TiHf2Se4S2 in P-1; HSE03; hole mass (harmonic mean over directions) 0.305 m_e
Cd4Te3Se in P-43m; DFT (LDA); hole mass (harmonic mean over directions) 0.130 m_e; energy of mixing from CdTe and CdSe in the F-43m structure 10.27 meV/atom
BaAs2B2O7 in R32; DFT-r2SCAN; hole mass (harmonic mean over directions) 1.433 m_e; shear modulus (Hill average) 48.28 GPa; Young's modulus (Hill average) 123.8 GPa; elastic constant C11 234.3 GPa; elastic constant C12 67.19 GPa
Bi2Cl2I3Br in P1; DFT (LDA); hole mass (harmonic mean over directions) 0.789 m_e
Sr2LiNSe in P4/mmm; MS2; hole mass (harmonic mean over directions) 0.818 m_e; median energy of the optical transitions 4.689 eV
YScN2 in Pmmn; DFT-r2SCAN; hole mass (harmonic mean over directions) 0.369 m_e
Na2LaBiTe3S in Pm; DFT-r2SCAN; hole mass (harmonic mean over directions) 0.581 m_e; highest zone-centre vibration of the computed cell 215.0 cm⁻¹; energy of mixing from Na2LaBiTe4 and Na2LaBiS4 in the P2/m structure 5.181 meV/atom
Al3BN2P2 in Pm; DFT-r2SCAN (remark: doubtful: the gap is so narrow that the bands may be inverted); hole mass (harmonic mean over directions) 0.387 m_e
BaHfSb2O8 in P-3m1; TASK (remark: doubtful); hole mass (harmonic mean over directions) 2.898 m_e
Be2Si2As3P in C2; DFT (LDA); hole mass (harmonic mean over directions) 0.259 m_e; energy of mixing from BeSiP2 and BeSiAs2 in the I-42d structure 3.494 meV/atom
MgSr2Se3 in P-3m1; DFT-r2SCAN; hole mass (harmonic mean over directions) 0.448 m_e
NiPtO4 in C2/m; rVV10 (remark: doubtful: the gap is so narrow that the bands may be inverted); hole mass (harmonic mean over directions) 1.062 m_e